First-principles data

wurtzite GaN (P63mc), In on Ga's site next to Mn on Ga's site, charge 0, spin 2, about Cs symmetry, nucleus: Ga with 4 N at 1.94 to 1.95 Å, 3.15 Å from the atom with the most spin, mean of 2 alike | HSE (remark: the isotropic part lacks core polarization) | smallest-magnitude principal value of the ⁶⁹Ga hyperfine tensor: 13.4 MHz | middle principal value of A(⁶⁹Ga) by magnitude: 14.2 MHz | largest-magnitude principal value of the ⁶⁹Ga hyperfine tensor: 16.5 MHz
beta-Ga2O3 (C2/m), Ir on Ga's site, charge +2, spin 1, on the Ga site with 6 O at a mean 2.00 Å, about Cs symmetry, nucleus: Ga with 4 O at 1.81 to 1.94 Å, 3.39 Å from the atom with the most spin | HSE (remark: the isotropic part lacks core polarization) | smallest-magnitude principal value of the ⁶⁹Ga hyperfine tensor: 3.79 MHz | middle principal value of A(⁶⁹Ga) by magnitude: 3.83 MHz | largest-magnitude principal value of the ⁶⁹Ga hyperfine tensor: 9.60 MHz